Simulation summary

fluorinated w-ZnO(10-10), 11.9 F nm⁻², Cl atom (bonded to 2 Zn of the surface) of reacted SiHCl3 (split into Cl2HSi (on O) and Cl (on Zn)), at a coverage of 0.75/nm²
functional: r2SCAN+rVV10
remark: the surface is metastable, as it has a lower form; other products may be lower
bond length Cl-Zn (to the surface): 2.28 Å
height above the adsorbate-free surface's top heavy atom: 1.7 Å